First-principles data

N12 predicts that a neutral Sb vacancy defect (site 2 of 6) in InGaSb2 (Pm) (24-atom supercell, referenced to the pure elements) has a defect formation energy of 2.00 eV.